Within r²SCAN, Ca$_{2}$Ir$_{2}$GaGe$_{3}$ (space group Cm, monoclinic) is found to have a shear modulus of 40.7 GPa, a modulus of elasticity in tension of 103 GPa, a Poisson ratio of 0.27, a D$_{calc}$ of 8.26 g/cm3, a bulk modulus (K) of 67.1 GPa and an elastic anisotropy index Aᵁ of 1.5.

Mg6PdSb2 (space group P-62m) was studied in r²SCAN, where its intensity reflection coefficient at 450 nm equals 49 %, its intensity reflection coefficient at 550 nm equals 49 %, its intensity reflection coefficient at 633 nm equals 52 % and its intensity reflection coefficient at 650 nm equals 52 %.

Within r2SCAN+rVV10, CsBi$_{5}$S$_{8}$ (space group C2/m, monoclinic) is found to have a volume of 29 Å³/atom.

YHf$_{3}$F$_{15}$ (space group P-1, triclinic) was studied in r²SCAN, where its average Y Bader charge equals 2.46 e, its average Hf Bader charge equals 2.96 e and its average F Bader charge equals -0.76 e.

Within r²SCAN, ScTi$_{3}$In$_{3}$ (space group P6$_{3}$/m, hexagonal) is found to have a formation energy of -0.3 eV atom⁻¹.

The 197Au Mössbauer spectrum of half-Heusler ErAuSn was studied in r²SCAN, where its quadrupolar splitting for Au equals 0.00 mm/s.

Rh6Ge2Si (space group P-62m) was studied in r²SCAN, where its interband contribution to ε$_{2}$ at 3 eV equals 12 and its interband contribution to ε$_{2}$ at 5 eV equals 8.1.

Li$_{4}$Mn$_{3}$V(PO$_{4}$)$_{4}$ (space group Pm, monoclinic) was studied in r2SCAN+U, where its site-projected magnetic moment of V equals -2.29 μ_B.

Within r²SCAN, LuCmV2O8 (space group I-4m2) is found to have an electric field gradient V$_{zz}$ at Lu of 6.28 ×10²¹ V/m², a lutetium electric field gradient (EFG) asymmetry parameter of 0.00, a magnitude of C$_{Q}$(Lu) of 530 MHz and a highest Lu NQR frequency of 114 MHz.

Within r²SCAN, La$_{2}$Ir$_{3}$PtSb$_{4}$ (space group P-4m2, tetragonal) is found to have a number of 5d electrons per platinum atom in filled states of 9.1, an occupied Pt 5d band center relative to the Fermi level of -3.58 eV, a number of 5s electrons per antimony atom in filled states of 1.5, an occupied Sb 5s band center relative to the Fermi level of -10.44 eV, a number of 5p electrons per antimony atom in filled states of 3.3 and an occupied Sb 5p band center relative to the Fermi level of -4.25 eV.

Within r2SCAN+rVV10, Sr$_{2}$PAt (space group R-3m, rhombohedral) is found to have a formation energy of -1.6 eV atom⁻¹.

Within r²SCAN, Sr$_{2}$Rh$_{9}$B$_{6}$ (space group P6/mmm, hexagonal) is found to have an unscreened free-carrier plasma energy ħω_p of 4.30 eV, a minimum unscreened plasma energy over polarizations of 3.55 eV, an energy of the lowest-lying plasmon of 12.31 eV, a plasmonic quality factor −ε$_{1}$/ε$_{2}$ at 633 nm of 0.10, a solar-weighted absorptance of an optically thick sample of 48 % and a luminous transmittance T$_{lum}$ for a 10 nm thin film of 32 %.